Calculated properties

HfBi₁₂O₂₀ (space group I23, #197), ε_biax = +1.2% in the (001) plane by r2SCAN → density 9.075 g/cm³, mean distance to the nearest neighbour 2.080 Å, shortest distance from Bi to its first shell of neighbours 2.073 Å, longest distance from Bi to its first shell of neighbours 2.252 Å, strain normal to the (001) plane -0.474 %
In2Ga4AlP7 (space group R3m) by r2SCAN → density 4.091 g/cm³, mean distance to the nearest neighbour 2.382 Å, lattice constant a 3.947 Å, lattice constant c 67.90 Å, mean distance from the P site to its 4 nearest neighbours 2.421 Å
Sr₄Si₃O₁₀ (space group I4/mmm, #139) by HSE06 → density 5.452 g/cm³, mean distance to the nearest neighbour 1.993 Å, lattice constant a 3.672 Å, lattice constant c 26.86 Å, mean distance from the Si site to its 6 nearest neighbours 1.828 Å
VZr₃HfO₁₀ (space group R3m, #160) by r2SCAN → density 6.999 g/cm³, mean distance to the nearest neighbour 2.136 Å, lattice constant a 3.554 Å, lattice constant c 43.14 Å, mean distance from the V site to its 8 nearest neighbours 2.092 Å